crystal & case & theory & remark & shift of the onset of the O K-edge absorption (relative to the same atom without the defect) [eV] & shift of the centroid of the O K-edge absorption (relative to the same atom without the defect) [eV] \\
\hline
amorphous ternary oxide containing indium and gallium in a mole ratio of 1 to 5 & O atom (of a hydroxyl; neighbours Ga at 2.19 Å (which has 6 O), In at 2.25 Å (5 O), In at 2.31 Å (6 O); H at 0.971 Å; 0.97 Å from the defect) at interstitial H (charge +1; as a hydroxyl; nearest metals Ga at 2.5 Å, In at 2.6 Å, Ga at 2.6 Å, In at 2.6 Å and Ga at 2.7 Å) & r2SCAN with a full core hole & such values missed their lab check; a learned potential made the glass & 1.92 & 0.69 \\